Simulation summary

[PBEsol] RhAuPb4 (I422, no. 97): cell parameter a = 6.956 Å, c lattice constant = 5.771 Å, crystallographic density Dx = 13.42 g/cc, average nearest-neighbor distance = 2.951 Å, average distance between Au and its 10 nearest neighbours = 2.964 Å
[PBEsol] Cu7Zn (P2/m, no. 10), Cd_Cu defect (site 1 of 5), 1 in every 28 substituted: cell parameter a = 4.409 Å, b = 2.579 Å, c lattice constant = 8.467 Å, mean dopant-site bond length (CN = 12) = 2.633 Å, change in average atomic volume = 2.337 %